DFT results

Formula	Theory	Remark	ΔE_ex (exchange with a surface atom) [eV]
a single Ti adatom on Al(100)	r2SCAN+rVV10	functionals disagree on its spin	-1.138